Computed values

When CaCuP2O7 (P2_1/c, monoclinic) is calculated with r2SCAN, the distance to the next valence band of its spin is 0.02 eV.

We ran r2SCAN on CuCm4O7 (C2/m, monoclinic) and found that its distance to the next valence band of its spin is 0.02 eV.

We ran r2SCAN+U on ZnFeO3 (P-1, triclinic) and found that its distance to the next valence band of its spin is 0.35 eV.

When double perovskite NaLa2RuO6 is calculated with r2SCAN, the distance to the next valence band of its spin is 0.07 eV.

We ran r2SCAN on InGa2CrS6 (C2/c, monoclinic) and found that its distance to the next valence band of its spin is 0.00 eV.

We ran r2SCAN+U on Mn3(SeO3)3·H2O (P-1, triclinic) and found that its distance to the next valence band of its spin is 0.30 eV.

When MgZnCoF6 (P-31c, trigonal) is calculated with r2SCAN+U, the distance to the next valence band of its spin is 0.00 eV and the distance to the valence top of the other spin is 0.80 eV.

When Rb2TcI4Br2 (I4/mmm) is calculated with r2SCAN+rVV10, the distance to the next valence band of its spin is 0.24 eV.

We ran r2SCAN+U on Cu2Mn3O8 (C2/m, monoclinic) and found that its distance to the next valence band of its spin is 0.14 eV.

When NaCl-type manganese monotelluride is calculated with r2SCAN+rVV10, the distance to the next valence band of its spin is 0.00 eV.

When magnesium manganese(III) oxide (MgMn2O4) (I4_1/a, tetragonal) is calculated with r2SCAN+U, the distance to the next valence band of its spin is 0.06 eV.

We ran r2SCAN+U on CsW(PO4)2 (C2/m) and found that its distance to the next valence band of its spin is 1.27 eV.